First-principles data

Calculations on Br2Ca3N2Sr (Pm, No. 6) with DFT-PBEsol yield an energy of formation of -1.52 eV/atom. With DFT-PBEsol, we obtain for Br6SeTl2 (I4/m, No. 87) an energy of formation of -0.62 eV/atom. With DFT (r2SCAN), we obtain for HLuO (R-3m, No. 166) an energy of formation of -2.46 eV/atom. Calculations on Al3AuLa3Si2 (P-62m, No. 189) with PET-OMat-S (machine-learned potential) yield an energy of formation of -0.64 eV/atom. Calculations on Mg3S5Te3Zn5 (P3m1, No. 156) with r²SCAN+rVV10+SOC (remark: doubtful: it includes the strain energy of another functional's geometry) yield an energy of formation of -0.99 eV/atom. With r²SCAN+rVV10, we obtain for Ag2Au3Zn (P4/mmm, No. 123) an energy of formation of -0.13 eV/atom. With hybrid DFT (HSE06), we obtain for ScY2Ga2N5 (R3m) an energy of formation of -1.04 eV/atom. With DFT-PBEsol, we obtain for LuNi2Sb2Y (P-4m2, No. 115) ((2+2) SL) an energy of formation of -0.92 eV/atom. With PET-MAD-S 1.6 (machine-learned potential), we obtain for Ga2Se3 (Cm) an energy of formation of -0.70 eV/atom. Experiment gives Ga2Se3 (phase not stated) a formation enthalpy of -406 kJ/mol. With MS2, we obtain for Ge3Pb5 (P-43m, No. 215) (remark: doubtful: it includes the strain energy of another functional's geometry) an energy of formation of 0.30 eV/atom. Calculations on P2SSe3Zr4 (Pm, No. 6) with rVV10 yield an energy of formation of -1.38 eV/atom. With DFT-PBEsol, we obtain for Ge2NiPtTi2 (P-4m2, No. 115) an energy of formation of -0.80 eV/atom. With PET-OMat-S (machine-learned potential), we obtain for HfZnZr (P6_3/mmc, No. 194) an energy of formation of -0.10 eV/atom. Calculations on Al5In2Sb7 (R3m, No. 160) with DFT (LDA) (remark: doubtful: it includes the strain energy of another functional's geometry) yield an energy of formation of -0.11 eV/atom. With rVV10, we obtain for In2TeSe (P-6m2) an energy of formation of -0.37 eV/atom. Calculations on Bi2CsKO5 (P1, No. 1) with DFT (LDA) (remark: doubtful: it includes the strain energy of another functional's geometry) yield an energy of formation of -1.49 eV/atom.